DFT results

formula; case; method; remark; minimum Ti-Ir distance [Å]; net atomic charge of the Ti solute from Bader analysis [e]; Δδn (normal expansion, relative to clean GB) [Å]
fcc Ir Σ3(112)[1-10] symmetric tilt GB with Ti solute; Ir-site substitution, solute areal density 1.38 nm⁻²; r2SCAN; the solute's site lies off the boundary plane; 2.67; 1.61; 0.00